Y3In3ZrTe8 [R-3m] was studied in DFT-r2SCAN, where its ΔHf equals -1.1 eV/atom.
Within DFT-r2SCAN, Ba1 Mn1 Ni1 P2 [I-4m2, No. 119] ([001]–[100] shear strain: +3%) is found to have a density of states N(E) averaged over approximately EF ± 0.2 eV of 0.406 states/eV per atom, an E(ε) − E(0) of 2.693 meV atom⁻¹ and a shear stress of 1.579 GPa.
Br5 Cs2 Li2 Na1 [P1, No. 1] (-3% uniaxial strain parallel to [100]) was studied in PET-OMAD-S+D3(BJ) (machine-learned potential), where its E(ε) − E(0) equals 1.392 meV atom⁻¹ and its uniaxial stress (+ tensile, − compressive) equals -0.524 GPa.
Within PBEsol+D3(BJ), Au1 H1 [P63mc, No. 186] is found to have a calculated energy gap of 0.0 eV.
Within DFT-r2SCAN, B3 W2 [Cmcm, No. 63] is found to have a Debye temperature from elastic constants of 539.4 K.
Fe7 In1 N2 [Fm-3m, No. 225] (-0.75% equibiaxial strain in (001)) was studied in DFT-HSE06, where its calculated energy gap equals 0.0 eV.
Within DFT-r2SCAN, Ce1 P4 Rh4 Y3 [C2, No. 5] (-1% equibiaxial strain in (001)) is found to have a longest Rh bond length in the first coordination shell of 2.345 Å and an ε⊥ (normal to the (001) plane) of 1.169 %.
Within MACE-MPA-0 (machine-learned potential), Co1 Ge3 Ni5 [Amm2, No. 38] is found to have a minimum optical phonon frequency ω_min at the Γ point (imaginary modes negative) of 91.43 cm-1.
Cu3 Mo1 Ti4 [P4/mmm, No. 123] was studied in EAM (force field), where its minimum optical phonon frequency ω_min at the Γ point (imaginary modes negative) equals 88.96 cm-1.
Within SevenNet-l3i5 (machine-learned potential), Ba1 Ge2 Mn2 [I4/mmm, No. 139] (+2% equibiaxial strain in (001)) (remark: doubtful: it relaxed to a cell whose proportions differ from the given one's by over 8%) is found to have an E(ε) − E(0) of 3.603 meV atom⁻¹ and an average in-plane stress (σxx + σyy)/2 (tensile > 0) of 1.192 GPa.
Within MS1, In1 Zr3 [P63/mmc, No. 194] is found to have a density of states N(E) averaged over approximately EF ± 0.2 eV of 0.931 states/eV per atom.
Within MACE-MPA-0 (machine-learned potential), Al8 C1 N4 S2 Si1 [Amm2, No. 38] (-4.5% uniaxial strain parallel to [100]) is found to have a V/N of 14 Å³/atom.
Within rigid-ion Morse (force field), O1 Zn1 [P3m1, No. 156] (+3.6% equibiaxial strain in (0001)) is found to have an E(ε) − E(0) of 18.93 meV atom⁻¹ and an average in-plane stress (σxx + σyy)/2 (tensile > 0) of 6.859 GPa.
Within Stillinger-Weber (force field), ordered HgSe0.125Te0.875 [Pmm2, No. 25] is found to have a modulus of rigidity (Hill average) of 14.81 GPa, a VRH-averaged elastic modulus E of 39.88 GPa, a Voigt-Reuss-Hill Poisson ratio ν_VRH of 0.347, a vL (polycrystal) of 2.788 km s⁻¹, an isotropic aggregate VS of 1.351 km s⁻¹ and a Debye temperature from elastic constants of 141.0 K.
Within RPA@r2SCAN, Co2 N1 [P-31m, No. 162] is found to have a ΔHf of 0.2 eV/atom.
Within DFT-HSE06, Cr1 S2 Sb1 [C2/m, No. 12] is found to have a calculated energy gap of 0.0 eV.